Computed values

At the v2-sregTM level, B2 RhAl [Pm-3m] (+1% uniaxial strain along [110]) shows a density of states within about 0.2 eV of the Fermi level of 0.283 states/eV per atom and a mean Fermi velocity of 5.472 10⁵ m/s.
According to hybrid DFT (HSE06), Sr$_{3}$GaO [Pm$\bar{3}$m, No. 221] has a density of states within about 0.2 eV of the Fermi level of 0.424 states/eV per atom.